First-principles data

| Crystal | Space group | System | Theory | Remark | Result |
|---|---|---|---|---|---|
| ordered In0.75Ga0.25S | - | two-dimensional crystal, biaxial strain ε_∥ = -0.5% | PBEsol | - | hole mass (harmonic mean over directions) 3.100 m_e; energy relative to the unstrained cell 0.656 meV/atom; mean in-plane stress, positive in tension -0.449 N/m |
| theta-alumina | - | - | AM05 | - | hole mass (harmonic mean over directions) 4.035 m_e |
| KLaHf2O6 | P4/mmm | - | PBEsol | doubtful | hole mass (harmonic mean over directions) 1.549 m_e |
| SnPt2S2Te3Se | - | sheet, +2.4% uniaxial strain along a shortest lattice vector | r2SCAN | doubtful | hole mass (harmonic mean over directions) 0.893 m_e |
| CsKMgSe2 | P-4m2 | - | r2SCAN | doubtful | hole mass (harmonic mean over directions) 1.512 m_e |
| Al2AsSb | R3m | -0.8% biaxial strain in the (0001) plane | PBE+D3 | - | hole mass (harmonic mean over directions) 0.185 m_e; mean in-plane stress, positive in tension -1.055 GPa |
| GeBi3SbS7 | P3m1 | - | rev-vdW-DF2 | - | hole mass (harmonic mean over directions) 0.410 m_e |
| Cd6S3Se2Te | Cm | - | PBEsol | - | hole mass (harmonic mean over directions) 0.213 m_e |
| ordered Sn0.5Si0.5O2 | P21 | +4.5% [010] uniaxial strain, lateral dimensions fixed | PBE | doubtful | hole mass (harmonic mean over directions) 4.059 m_e |
| Ga4P2AsSb | I-4 | (110) in-plane biaxial strain of +0.8% | PBEsol | - | hole mass (harmonic mean over directions) 0.118 m_e; energy relative to the unstrained cell 1.229 meV/atom; mean in-plane stress, positive in tension 1.201 GPa |
| MgGeN2 (magnesium germanium nitride) | P21/c | (010) in-plane biaxial strain of -2% | PBE | - | hole mass (harmonic mean over directions) 0.813 m_e; energy relative to the unstrained cell 5.583 meV/atom; mean in-plane stress, positive in tension -3.363 GPa |
| InAlO3 | R-3c | - | LDA | - | hole mass (harmonic mean over directions) 2.005 m_e |